DFT results

optB88-vdW predicts that WIrCo2 (space group Cmcm) (remark: doubtful: it includes the strain energy of another functional's geometry) has a ΔE$_{f}$ of -0.2 eV atom⁻¹.

DFT-HSE06 gives the strontium gallium tantalum oxide SrGaTaO$_{5}$ (space group C2/c, no. 15) a lattice parameter a of 6.958 Å, a lattice constant b of 9.234 Å, a cell parameter along the c axis of 7.503 Å, a calculated density of 6.334 g/cm^3, a ⟨d$_{NN}$⟩ of 1.951 Å and a cell angle beta (conventional cell) of 114.5 deg.

DFT-HSE06 gives a neutral palladium vacancy (site 2 of 5) in intermetallic MnPd$_{14}$Au (space group P4/mmm, no. 123) (32-atom cell) an electronic density of states near the Fermi level (within about 0.4 eV) of 0.535 states/eV per atom, a spin polarisation in the vicinity of the Fermi level of -61.54 %, a net spin magnetic moment per cell of 19.1 μB and a maximum spin magnetic moment on a single atom of 4.495 μB.

DFT-r2SCAN gives CrZrCN (space group R3m) (remark: not the ground state) an electronic density of states near the Fermi level (within about 0.4 eV) of 0.273 states/eV per atom, a spin polarisation in the vicinity of the Fermi level of 57.54 % and a maximum spin magnetic moment on a single atom of 2.521 μB.

DFT-PBEsol gives a neutral hydrogen vacancy (2-fold site) in KH$_{3}$Cu$_{2}$P$_{2}$O$_{8}$F$_{2}$ (space group C2/m, no. 12) (36-atom cell) a calculated largest E$_{g}$ near the Fermi energy of 2.727 eV and a calculated ε(lowest unoccupied) − ε(highest occupied) of 0.000 eV.

BLYP predicts that palladium incorporated on the nickel sublattice in intermetallic Sc$_{5}$Ni$_{2}$Sn (space group Fmmm, no. 69) (1 in 8) (remark: doubtful: it includes the strain energy of another functional's geometry) has a substitution energy E$_{sub}$ of -0.7 eV.

DFT (LDA) gives the (11$\bar{2}$0) facet of indium telluride In$_{3}$Te (space group R$\bar{3}$m, no. 166) (8.2 Å film) a work function Φ of 4.2 eV.

DFT-PBEsol gives the (100) surface of SrIrNiSb2 (space group P4/nmm) (13.6 Å film) a work function Φ of 4.0 eV.

AM05 gives a neutral Ca vacancy in Ca3NTe (space group Pm-3m) (40-atom cell) an electronic density of states near the Fermi level (within about 0.4 eV) of 0.379 states/eV per atom.

DFT-PBEsol gives intermetallic HfVGa(100) (space group P4/nmm, no. 129) (5.5 Å film) a work function Φ of 4.0 eV.

DFT-r2SCAN predicts that the (010) surface of Hf2NiGeSi (space group C2/m) (5.8 Å film) has an E$_{surf}$ of 2.4 J/m2.

DFT-r2SCAN predicts that intermetallic Ti$_{5}$NiGa$_{4}$(101) (space group P4/mmm, no. 123) (11.0 Å film) has an E$_{surf}$ of 2.0 J/m2.